DFT results

Calculations on Zr3SiC2 in P63/mmc, #194 with phonons alone in r2SCAN, at 300 K yield an electron MFP at 300 K (r²SCAN, incl. SOC correction if any) of 5.8 nm and a phonon-limited electrical resistivity at 300 K of 31.38 μΩ-cm.
Calculations on TaMo2 in Cmcm, #63 with the Boltzmann equation for a metal (on r2SCAN's electron-phonon coupling, with PBEsol's spin-orbit correction) yield an electron MFP at 300 K (r²SCAN, incl. SOC correction if any) of 21.2 nm, a phonon-limited electrical resistivity at 300 K of 4.78 μΩ-cm, a ρ(300 K) for 8 nm × 8 nm wire (r2SCAN, SOC-corrected where applicable) of 13.4 μΩ-cm, a Drude momentum relaxation time of electrons at 300 K in r2SCAN, with any spin-orbit coupling correction included of 23.6 fs, a ρ_max/ρ_min over directions (r2SCAN, SOC-corrected where applicable) of 1.66 and an electrical resistivity due to phonon scattering at 300 K in the direction of highest conductivity (r²SCAN plus any spin-orbit coupling correction) of 4.02 μΩ-cm.
Calculations on ordered Zr0.2Ti0.8C in C2/m, #12 with phonons alone in r2SCAN, at 300 K yield an electron MFP at 300 K (r²SCAN, incl. SOC correction if any) of 19.2 nm and a phonon-limited electrical resistivity at 300 K of 14.82 μΩ-cm.
With the Boltzmann equation for a metal (on r2SCAN's electron-phonon coupling, with PBEsol's spin-orbit correction), we obtain for CaPt2AuO6 in Cmmm an electron MFP at 300 K (r²SCAN, incl. SOC correction if any) of 2.6 nm, a resistivity due to phonon scattering at 300 K, calculated with the r2SCAN functional and any correction for spin-orbit interaction of 135.09 μΩ-cm, a ρ(300 K) for 8 nm × 8 nm wire (r2SCAN, SOC-corrected where applicable) of 88.5 μΩ-cm, a Drude momentum relaxation time of electrons at 300 K in r2SCAN, with any spin-orbit coupling correction included of 7.7 fs, a ρ_max/ρ_min over crystal directions of 6.31 and a phonon-limited resistivity along the most conductive direction at 300 K of 74.65 μΩ-cm.